Calculated properties

With r2SCAN+rVV10, we obtain for thallium monobromide (TlBr) (space group P6_3/mmc) a magnetic moment per atom of 0.00 Bohr magnetons per atom.
With r2SCAN meta-GGA, we obtain for Th5Sc2Ir3 (space group P4/mbm) a ρ of 11.40 g/cm^3, an energy relative to the most stable decomposition products of 127 meV atom⁻¹, a cohesive energy of 6.52 eV per atom and a total DOS at the Fermi energy of 0.81 per eV per atom.